Computed values

## (11-20)-oriented scandium(III) telluride surface [No. 148], 14.1 Å thick film
optB86b-vdW results
remark: doubtful: it includes the strain energy of another functional's geometry
surface energy: 0.7 J/m2

## (11-20)-oriented B4 Ni1 surface [No. 166], 8.7 Å thick film
HSE06 results
remark: doubtful: it includes the strain energy of another functional's geometry
surface energy: 2.6 J/m2

## (100)-oriented Mg1 Pt2 Sr1 Zn1 surface [No. 119], 8.3 Å thick film
PET-MAD-S 1.6 (machine-learned potential) results
surface energy: 1.1 J/m2

## (001)-oriented Na1 O2 Tl1 surface [No. 141], 9.4 Å thick film
r2SCAN results
surface energy: 1.0 J/m2